Calculated properties

compound, space group, functional, result
KICl2, R-3m, PBEsol0, theoretical band gap 3.80 eV
YGaN2, P-4m2, DFT-PBE, elastic Debye temperature 355.4 K